PET-MAD-S 1.6 (machine-learned potential) predicts that Cd7Se5Te2 (space group R-3m) (remark: without LO-TO splitting) has an ω_max(Γ) of 160 cm-1.

DFT-LDA gives GeSnS3Te (space group P3m1) (remark: without LO-TO splitting) an ω_max(Γ) of 342 cm-1.

DFT (PBEsol) predicts that In2SSe2 (space group Cm) (remark: without LO-TO splitting) has an ω_max(Γ) of 288 cm-1.

r2SCAN meta-GGA predicts that SrPtSn2Si (space group I4mm) (on the lattice of BaPtSn2Si) (remark: without LO-TO splitting) has an ω_max(Γ) of 334 cm-1.

rVV10 predicts that V3S2 (space group I4/mmm) (remark: without LO-TO splitting) has an ω_max(Γ) of 392 cm-1.

PET-OMAD-S (machine-learned potential) gives Ti2Rh (space group I4/mmm) (-3.6% biaxial strain in the (001) plane) (remark: without LO-TO splitting) an ω_max(Γ) of 342 cm-1.

r2SCAN meta-GGA gives Zn2SSe (space group Pmm2) (remark: without LO-TO splitting) an ω_max(Γ) of 323 cm-1.

PET-MAD-S 1.6 (machine-learned potential) predicts that Zr6CN5 (space group P-31m) (remark: without LO-TO splitting) has an ω_max(Γ) of 652 cm-1.